DFT results

With SevenNet-l3i5 (machine-learned potential), we obtain for In5AlP4As2 [P3m1] a second-order elastic constant C44 of 26.59 GPa, a Poisson's ratio (Hill) of 0.278, a Vickers hardness (empirical model) of 4.696 GPa, a polycrystalline longitudinal elastic wave velocity v_l of 4.701 km s⁻¹, a S-wave velocity of the polycrystalline material of 2.608 km s⁻¹ and an elastic-constant Debye temperature T_D of 290.2 K.